Simulation summary

S at the Σ9 (221)[1-10] symmetric tilt grain boundary in bcc Mo, substituting for Mo, 3.36 solute atoms per nm²
functional: r²SCAN + Landauer transport
remark: this method missed its lab check on pure metals' clean boundaries; may not be converged
solute-induced increase in specific grain boundary resistance: 0.206 fΩ m²
resistance-area product: 1.10 fΩ m²
⟨R⟩, average electron reflection probability: 56.8 %
area-normalised Landauer conductance, G/A: 0.5168 ×10¹⁵ S/m²

interstitial H at an asymmetric Σ75 (3 -4 0)/(2 -11 10) GB in fcc Cu, 52.2°, site ranked 48 of 151 from the most stable by a learned potential, 1.04 solute atoms per nm²
functional: r²SCAN + Landauer transport
remark: this method missed its lab check on pure metals' clean boundaries
solute-induced increase in specific grain boundary resistance: 0.024 fΩ m²
resistance-area product: 0.220 fΩ m²
⟨R⟩, average electron reflection probability: 20.4 %
area-normalised Landauer conductance, G/A: 0.9295 ×10¹⁵ S/m²

Cu at the Σ7 (21-30)[0001] symmetric tilt grain boundary in hcp Ru, substituting for Ru, 1.64 solute atoms per nm²
functional: r²SCAN + Landauer transport
remark: this method missed its lab check on pure metals' clean boundaries; may not be converged
solute-induced increase in specific grain boundary resistance: 0.039 fΩ m²
resistance-area product: 0.615 fΩ m²
⟨R⟩, average electron reflection probability: 47.4 %
area-normalised Landauer conductance, G/A: 0.7713 ×10¹⁵ S/m²